formula  case  functional  remark  net Bader charge of the tungsten atom in the ground state [e]  Bader atomic charge q(W) in the core-hole final state, hole charge counted [e]  CLS_max − CLS_min for W 4f7/2 over like atoms (initial state) [eV]
clean W(110)  surface W atom (bonded to 10 W, and to Cl of the adsorbate; level with the adsorbate-free surface's top heavy atom; one of 4 alike) beside the adsorbed product of the step WCl4* → WCl3* + Cl* (earlier: WCl5 dissociates at its bond to Cl), θ = 0.88 nm⁻²  r2SCAN on r2SCAN+rVV10 geometries  the product may have lower forms  0.12  -0.43  0.10